At the LAK on r²SCAN geometries level, an O atom (bonded to 4 In; 2.87 Å from the defect) at interstitial H (charge +1; as a hydroxyl; nearest metals In at 2.6 Å, In at 2.8 Å, In at 2.9 Å, In at 3.2 Å and In at 3.3 Å) in amorphous In2O3 (remark: such values missed their lab check; a learned potential made the glass) shows a ¹⁷O C_Q of -2.05 MHz.
According to DFT (r2SCAN), an O atom (bonded to 1 In and 2 Ga; 3.85 Å from the defect) at interstitial H (charge +1; as a hydroxyl; nearest metals In at 2.5 Å, In at 2.7 Å, Ga at 2.7 Å, Ga at 2.9 Å and In at 3.1 Å) in amorphous InGaZnO4 (remark: such values missed their lab check; a learned potential made the glass) has a ¹⁷O C_Q of 4.81 MHz and an electric field gradient asymmetry parameter of 0.59.
According to HSE06 on r²SCAN geometries, an O atom (bonded to 2 Ga and 2 Zn; to 2 Ga and 1 Zn without the defect; 2.68 Å from the defect) at interstitial H (charge -1; as a hydroxyl; nearest metals Ga at 2.4 Å, Ga at 2.5 Å, Zn at 2.6 Å, Zn at 2.7 Å and In at 2.8 Å) in amorphous 1:3:2 indium-gallium-zinc oxide (remark: such values missed their lab check; a learned potential made the glass; metals trap two of the electrons, and in HSE06 such forms are almost never as stable as charge +1) has a ¹⁷O C_Q of -3.12 MHz.
According to LAK on r²SCAN geometries, an O atom (bonded to 2 In and 1 Ga; 3.04 Å from the defect) at an O vacancy (charge 0; the missing O was bonded to 2 In and 1 Zn; nearest metals In at 1.7 Å, In at 1.9 Å, Zn at 2.1 Å, In at 3.4 Å and In at 3.5 Å) in amorphous 10:1:1 indium-gallium-zinc oxide (remark: such values missed their lab check; a learned potential made the glass; it may ionize in a larger cell) has a ¹⁷O C_Q of 3.65 MHz.
According to LAK on r²SCAN geometries, an O atom (bonded to 1 In and 3 Zn; 3.33 Å from the defect) at an O vacancy holding two H (charge +2; as one H on metal and a hydroxyl; the missing O was bonded to 2 In and 2 Zn; nearest metals Zn at 1.8 Å, Zn at 2.3 Å, In at 2.5 Å, In at 2.6 Å and Zn at 2.8 Å) in amorphous In-Zn oxide (In:Zn = 1:3) (remark: such values missed their lab check; a learned potential made the glass) has a ¹⁷O C_Q of -2.27 MHz.
At the LAK on r²SCAN geometries level, an O atom (bonded to 3 Ga; 3.07 Å from the defect) at interstitial H (charge -1; as a hydroxyl; nearest metals Zn at 2.4 Å, Zn at 2.5 Å, Zn at 2.6 Å, Zn at 2.8 Å and Ga at 2.8 Å) in non-crystalline Ga-Zn oxide of metal composition Ga:Zn = 2:1 (remark: such values missed their lab check; a learned potential made the glass; metals trap two of the electrons, and in HSE06 such forms are almost never as stable as charge +1; includes a lasting rearrangement of the glass) shows a ¹⁷O C_Q of 3.34 MHz.
According to HSE06 on r²SCAN geometries, an O atom (bonded to 1 In and 2 Ga; 2.83 Å from the defect) at an O vacancy (charge 0; the missing O was bonded to 2 Ga and 1 Zn; nearest metals Zn at 1.6 Å, Ga at 1.6 Å, Ga at 1.6 Å, Ga at 3.1 Å and Ga at 3.3 Å) in amorphous 1:2:1 indium-gallium-zinc oxide (remark: such values missed their lab check; a learned potential made the glass) has a ¹⁷O C_Q of 5.57 MHz.
At the DFT (r2SCAN) level, an O atom (bonded to 1 Ga and 3 Zn; 2.34 Å from the defect) at interstitial H (charge -1; as a hydroxyl; nearest metals Zn at 2.4 Å, Ga at 2.4 Å, Zn at 2.6 Å, Ga at 2.9 Å and Zn at 3.2 Å) in amorphous 1:3:6 indium-gallium-zinc oxide (remark: such values missed their lab check; a learned potential made the glass; it may ionize in a larger cell; metals trap two of the electrons, and in HSE06 such forms are almost never as stable as charge +1) shows a ¹⁷O C_Q of -2.24 MHz and an electric field gradient asymmetry parameter of 0.81.
At the HSE06 on r²SCAN geometries level, an O atom (bonded to 4 Zn; 3.60 Å from the defect) at an O vacancy holding one H (charge +1; as H on metal; the missing O was bonded to 1 Ga and 2 Zn; nearest metals Ga at 1.9 Å, Zn at 2.0 Å, Zn at 2.6 Å, Zn at 2.8 Å and Zn at 2.9 Å) in non-crystalline Ga-Zn oxide of metal composition Ga:Zn = 1:5 (remark: such values missed their lab check; a learned potential made the glass; includes a lasting rearrangement of the glass; the sign means little, as η is near 1) shows a ¹⁷O C_Q of 2.03 MHz.
According to HSE06 on r²SCAN geometries, an O atom (bonded to 1 In and 3 Zn; to 1 In and 2 Zn without the defect; 3.68 Å from the defect) at an O vacancy (charge +2; the missing O was bonded to 3 In and 1 Zn; nearest metals In at 2.1 Å, In at 2.2 Å, Zn at 2.3 Å, In at 2.7 Å and Zn at 3.2 Å) in non-crystalline In-Zn oxide of metal composition In:Zn = 2:1 (remark: such values missed their lab check; a learned potential made the glass; includes a lasting rearrangement of the glass) has a ¹⁷O C_Q of 3.24 MHz.
According to HSE06 on r²SCAN geometries, an O atom (bonded to 1 In and 2 Ga; 3.20 Å from the defect) at an O vacancy holding two H (charge 0; as two H on metals; the missing O was bonded to 1 In and 2 Ga; nearest metals Ga at 1.9 Å, Ga at 2.0 Å, In at 2.2 Å, In at 3.5 Å and Ga at 3.7 Å) in non-crystalline In-Ga oxide of metal composition In:Ga = 1:1 (remark: such values missed their lab check; a learned potential made the glass) has a ¹⁷O C_Q of 4.99 MHz.
At the r²SCAN with semicore states level, an O atom (bonded to 3 Ga at 1.84 to 1.93 Å) in amorphous In-Ga oxide (In:Ga = 1:5) (defect-free, quenched sample 2) (remark: such values missed their lab check; a learned potential made the glass) shows a ¹⁷O C_Q of 6.05 MHz.